DFT results

Crystal	Theory	Remark	Migration barrier of the Cl interstitial or interstitialcy (along [001]) [eV]
Cl diffusion along the Σ13 (510)[001] symmetric tilt grain boundary in bcc Mo	r2SCAN	this method missed its lab check	1.08